Simulation summary

formula & symmetry & case & functional & remark & highest Γ-point phonon frequency [1/cm] \\
\hline
beta-KrF$_2$ & P4$_2$/mnm & 2 GPa & LDA & without LO-TO splitting & 557 \\
titanium tantalum niobium carbide (Ti$_2$TaNbC$_4$) & P2/m & - & PET-OMat-S (machine-learned potential) & without LO-TO splitting & 694 \\
magnesium silver aluminum sulfide (Mg$_2$AgAlS$_4$) & I$\bar{4}$2m & - & PET-OMAD-S (machine-learned potential) & without LO-TO splitting & 424 \\
zinc hafnium nitride (ZnHfN$_2$) & I$\bar{4}$2d & +2.4% equibiaxial strain in (001) & r2SCAN+D3(BJ) & without LO-TO splitting & 745 \\
intermetallic Hf$_6$PtAl$_2$ & P$\bar{6}$2m & -1% equibiaxial strain in (11$\bar{2}$0) & SevenNet-0 (machine-learned potential) & without LO-TO splitting & 233 \\
L12 Pt3Ni & Pm-3m & +2.25% shear strain between [110] and [001] & MACE-MPA-0 (machine-learned potential) & without LO-TO splitting & 196 \\
CsPbBiBr6 & P312 & - & GGA-PBEsol & without LO-TO splitting & 148 \\
Cu$_4$Cd$_2$SiGeS$_8$ & Pm & - & r²SCAN & without LO-TO splitting & 503 \\
RbBeCl3 & Cmc21 & +1.6% uniaxial strain along [001] & GGA-PBEsol & without LO-TO splitting & 627 \\
hafnium titanium oxide (Hf$_3$TiO$_8$) & Immm & cell parameters taken from Hf$_3$SiO$_8$ & r²SCAN & without LO-TO splitting & 881 \\
Sr$_3$SeTe$_2$ & P$\bar{3}$m1 & - & PET-MAD-S 1.6 (machine-learned potential) & without LO-TO splitting & 171 \\
Zr$_3$S$_5$Se & Cm & cell parameters taken from Sn$_3$S$_5$Se & PET-MAD-S 1.6+D3(BJ) (machine-learned potential) & without LO-TO splitting & 330 \\